optPBE-vdW predicts that monoclinic ordered BiSbS0.5Se0.5Te2 [Cm] (-1% axial strain in the [001] direction) has a cell volume per atom of 32.7 Å³/atom.

PBEsol on HSE06 bands + spin-orbit coupling gives SnSi2 [I-4m2] (-1% biaxial strain in the (001) plane) a p-type carrier mobility at 300 K (orientational average) of 5119 cm2/V·s and a 300 K average hole mobility in the plane of the applied strain of 5281 cm2/V·s.

HSE gives rhombohedral gallium oxide [R3m] (-1.5% equibiaxial strain in (0001)) a theoretical energy gap of 3.98 eV. Experiment gives unstrained Ga2O3 (monoclinic, C2/m) a band gap of 4.9 eV.

GGA-PBEsol predicts that tetragonal CuYGeS4 [I-4] has a reciprocal of the direction-averaged inverse hole effective mass of 1.511 m_e, a Hill shear modulus of 21.82 GPa, a VRH Young's modulus of 54.62 GPa, a stiffness matrix element C11 of 92.50 GPa and a stiffness matrix element C12 of 32.31 GPa.